formula & symmetry & case & functional & remark & result \\
\hline
α-Al2O3 & R-3c & N on O's site, net spin 1 μB at charge 0 and 0 μB at charge -1 & r²SCAN + one-dimensional multiphonon theory with HSE06 coupling & from an extrapolated curve; other routes probably dominate; such values missed their lab check badly, and real capture can be far faster & hole capture cross-section σ$_p$ at 300 K via direct multiphonon emission, defect charge q = -1 before capture 2.7e-16 cm² \\
monoclinic HfO$_2$ & P2$_1$/c, No. 14 & Sn on the Hf site next to Ta on the Hf site, spin magnetic moments of 0 and 1 μB in charge states +1 and 0, respectively, metastable in charge state 0 & r²SCAN + one-dimensional multiphonon theory with HSE06 coupling & one charge is never the lowest (negative U); from an extrapolated curve; near or past the s-wave limit, so it only shows fast capture; such values missed their lab check badly, and real capture can be far faster & electron capture cross section by direct multiphonon emission at 300 K for the defect in charge state +1 1.9e-13 cm² \\
monoclinic Ga$_2$O$_3$ & - & S on the O site next to a Ga monovacancy, with the Ga site 4-coordinated by O (⟨d⟩ = 1.84 Å) and the O site 3-coordinated by Ga (⟨d⟩ = 1.87 Å), net spin moment 1 μ_B at q = +2, 0 μ_B at q = +1, q = +1 metastable & HSE06 + one-dimensional multiphonon theory & it has rearranged away from the named sites; one charge is never the lowest (negative U); the same atoms are lower as another defect; the host also self-traps holes; from an extrapolated curve; the repulsion is overstated; such values missed their lab check badly, and real capture can be far faster & hole capture cross-section σ$_p$ at 300 K via direct multiphonon emission, defect charge q = +1 before capture 2.1e-24 cm²; hole capture cross-section σ$_p$ at 450 K via direct multiphonon emission, defect charge q = +1 before capture 7e-23 cm²; C$_p$ (300 K, direct multiphonon capture, defect charge q = +1 before capture) 1.3e-17 cm³/s \\
β-Si$_3$N$_4$ & - & Al on the Si site next to a Si antisite on the N site, 3-fold Si-coordinated N site, mean distance 1.73 Å, total magnetic moment 0 μB for q = 0 and 1 μB for q = -1, metastable configuration for q = -1 & r²SCAN + one-dimensional multiphonon theory with HSE06 coupling & one charge is never the lowest (negative U); the pair isn't bound at some charges; the carrier changes its orbital on the way; from an extrapolated curve; near or past the s-wave limit, so it only shows fast capture; such values missed their lab check badly, and real capture can be far faster & electron capture cross section by direct multiphonon emission at 300 K for the defect in charge state 0 7.6e-14 cm² \\
hexagonal BN & - & C on the N site, total spin moment of 1 μB in the 0 charge state and 0 μB in the -1 charge state & HSE06 + one-dimensional multiphonon theory & from an extrapolated curve; other routes probably dominate; such values missed their lab check badly, and real capture can be far faster & hole capture cross-section σ$_p$ at 300 K via direct multiphonon emission, defect charge q = -1 before capture 2.1e-20 cm²; hole capture cross-section σ$_p$ at 150 K via direct multiphonon emission, defect charge q = -1 before capture 3.9e-20 cm²; hole capture cross-section σ$_p$ at 450 K via direct multiphonon emission, defect charge q = -1 before capture 1.9e-20 cm²; C$_p$ (300 K, direct multiphonon capture, defect charge q = -1 before capture) 1.6e-13 cm³/s; activation energy of the hole capture cross section near 300 K for charge state -1 -0.02 eV \\
ZnGaInO$_4$ & P2/m, No. 10 & Sn on the Ga site next to a Ga monovacancy, ordered cation arrangement, net magnetization 2 μB (q = 0), 1 μB (q = -1) & HISS + one-dimensional multiphonon theory with HSE06 coupling & one charge is never the lowest (negative U); the spin is unsure; from an extrapolated curve; other routes probably dominate; such values missed their lab check badly, and real capture can be far faster & hole capture cross-section σ$_p$ at 300 K via direct multiphonon emission, defect charge q = -1 before capture 3.3e-15 cm² \\
wurtzite GaN & P63mc & Be on Ga's site next to a vacancy of Ga, net spin 1 μB at charge +1 and 0 μB at charge 0, in a metastable form at charge 0 & DD-r²SCAN + one-dimensional multiphonon theory with HSE06 coupling & the same atoms are lower as another defect; other routes probably dominate; such values missed their lab check badly, and real capture can be far faster & electron capture cross section by direct multiphonon emission at 300 K for the defect in charge state +1 2e-19 cm² \\
anatase TiO$_2$ & I4$_1$/amd, No. 141 & Cr on the Ti site, total spin moment of 1 μB in the +3 charge state and 2 μB in the +2 charge state & r²SCAN + one-dimensional multiphonon theory with HSE06 coupling & the same atoms are lower as another defect; the spin is unsure; a lower electronic state was found; the carrier changes its orbital on the way; the host also self-traps holes; such values missed their lab check badly, and real capture can be far faster & hole capture cross-section σ$_p$ at 300 K via direct multiphonon emission, defect charge q = +2 before capture 8.7e-18 cm² \\
bixbyite In2O3 & Ia-3 & Se on O's site, net spin 0 μB at charge +4 and 1 μB at charge +3 & r²SCAN + one-dimensional multiphonon theory with HSE06 coupling & it has rearranged away from the named sites; one charge is never the lowest (negative U); from an extrapolated curve; other routes probably dominate; such values missed their lab check badly, and real capture can be far faster & electron capture cross section by direct multiphonon emission at 300 K for the defect in charge state +4 1.8e-18 cm² \\
diamond cubic Si & Fd-3m, No. 227 & substitutional Au impurity next to interstitial Cr, total spin moment of 2 μB in the +1 charge state and 3 μB in the 0 charge state & HSE06 + one-dimensional multiphonon theory & may be a broken-symmetry spin state; other routes probably dominate; such values missed their lab check badly, and real capture can be far faster & hole capture cross-section σ$_p$ at 300 K via direct multiphonon emission, defect charge q = 0 before capture 2.2e-15 cm²; hole capture cross-section σ$_p$ at 150 K via direct multiphonon emission, defect charge q = 0 before capture 1.4e-15 cm²; hole capture cross-section σ$_p$ at 450 K via direct multiphonon emission, defect charge q = 0 before capture 3.1e-15 cm²; C$_p$ (300 K, direct multiphonon capture, defect charge q = 0 before capture) 3.5e-08 cm³/s; activation energy of the hole capture cross section near 300 K for charge state 0 0.02 eV \\
wurtzite ZnO & P6$_3$mc, No. 186 & In on the Zn site next to interstitial H, spin magnetic moments of 1 and 0 μB in charge states +1 and 0, respectively, metastable in charge state 0 & HISS + one-dimensional multiphonon theory with HSE06 coupling & one charge is never the lowest (negative U); the pair isn't bound at some charges; near or past the s-wave limit, so it only shows fast capture; such values missed their lab check badly, and real capture can be far faster & electron capture cross section by direct multiphonon emission at 300 K for the defect in charge state +1 1.8e-12 cm² \\